DFT-LDA predicts that W/N co-substituted rutile TiO₂ (1 Ti-site W and 2 O-site N per 16 f.u.) (lowest arrangement found, stress-free, space group Fmm2, the ideal rutile cell's axes a ≤ b, single domain at 0 K and fixed strain) (remark: the same calculation in r2SCAN+rVV10 missed its lab check; functionals disagree over twofold along one direction; the cell is polar, so this may be a frozen ferroelectric's response; undoped rutile TiO2 comes out much too soft) has a lowest eigenvalue of ε(0) of 162, an intermediate principal static relative permittivity of 290 and a largest eigenvalue of the static dielectric tensor of 310.
r2SCAN+rVV10 with PBEsol's Born charges and ε∞ gives perovskite SrZrO₃ with 1 substitutional Ca_Zr and 1 V_O in 8 formula units (lowest arrangement found, stress-free, space group P1, pseudocubic axes a ≤ b ≤ c, single domain at 0 K and fixed strain) (remark: this method missed its lab check; the cell is polar, so this may be a frozen ferroelectric's response) a lowest eigenvalue of ε(0) of 28.9, an intermediate principal static relative permittivity of 33.4 and a largest eigenvalue of the static dielectric tensor of 41.9.
DFT-LDA gives rutile TiO2 with 4 interstitial H and 1 Ti vacancy in 16 formula units (lowest arrangement found, stress-free, space group P1, the ideal rutile cell's axes a ≤ b, single domain at 0 K and fixed strain) (remark: the same calculation in r2SCAN+rVV10 missed its lab check; the rutile cell can't hold a distortion that may lower it; functionals disagree over twofold along one direction; the cell is polar, so this may be a frozen ferroelectric's response; undoped rutile TiO2 comes out much too soft) a lowest eigenvalue of ε(0) of 113, an intermediate principal static relative permittivity of 142 and a largest eigenvalue of the static dielectric tensor of 208.
GGA-PBEsol predicts that TiO₂:Ce (rutile, 1 Ce_Ti in 16 f.u.) (stress-free, space group Cm, the ideal rutile cell's axes a ≤ b, single domain at 0 K and fixed strain) (remark: the same calculation in r2SCAN+rVV10 missed its lab check; the rutile cell can't hold a distortion that may lower it; a very soft mode makes the permittivity uncertain along one axis; functionals disagree over twofold along one direction; functionals disagree on how polar it is; the cell is polar, so this may be a frozen ferroelectric's response; its symmetry isn't settled; undoped rutile TiO2 comes out much too soft) has a lowest eigenvalue of ε(0) of 170, a lower bound on the middle principal static permittivity of 240 and a largest eigenvalue of the static dielectric tensor of 640.
DFT-LDA predicts that antimony-doped, titanium-deficient rutile TiO₂ (4 Sb_Ti and 1 Ti vacancy per 12-formula-unit supercell) (lowest arrangement found, stress-free, space group Pmm2, the ideal rutile cell's axes a ≤ b, single domain at 0 K and fixed strain) (remark: the same calculation in r2SCAN+rVV10 missed its lab check; the rutile cell can't hold a distortion that may lower it; functionals disagree over twofold along one direction; the cell is polar, so this may be a frozen ferroelectric's response; undoped rutile TiO2 comes out much too soft) has a lowest eigenvalue of ε(0) of 40.8, an intermediate principal static relative permittivity of 77.7 and a largest eigenvalue of the static dielectric tensor of 121.
DFT-LDA predicts that La/Sc co-doped BaTiO₃ perovskite (1 La replacing Ba and 1 Sc replacing Ti per 8 f.u.) (one quasi-random cell, stress-free, space group R3m, pseudocubic axes a ≤ b ≤ c, single domain at 0 K and fixed strain) (remark: the same calculation in r2SCAN+rVV10 missed its lab check; the cell is polar, so this may be a frozen ferroelectric's response) has a lowest eigenvalue of ε(0) of 51.0, an intermediate principal static relative permittivity of 88.8 and a largest eigenvalue of the static dielectric tensor of 88.8.
GGA-PBEsol predicts that Ta/N co-doped BaTiO₃ perovskite (1 Ta replacing Ti and 1 N replacing O per 8 f.u.) (lowest arrangement found, stress-free, space group Cm, pseudocubic axes a ≤ b ≤ c, single domain at 0 K and fixed strain) (remark: the same calculation in r2SCAN+rVV10 missed its lab check; the cell is polar, so this may be a frozen ferroelectric's response) has a lowest eigenvalue of ε(0) of 42.0, an intermediate principal static relative permittivity of 60.2 and a largest eigenvalue of the static dielectric tensor of 71.4.
DFT-LDA predicts that perovskite SrZrO3 with 2 Er for Zr and 1 O vacancy in 8 formula units (lowest arrangement found, stress-free, space group Pm, pseudocubic axes a ≤ b ≤ c, single domain at 0 K and fixed strain) (remark: the same calculation in r2SCAN+rVV10 missed its lab check; the cell is polar, so this may be a frozen ferroelectric's response) has a lowest eigenvalue of ε(0) of 25.6, an intermediate principal static relative permittivity of 28.5 and a largest eigenvalue of the static dielectric tensor of 36.1.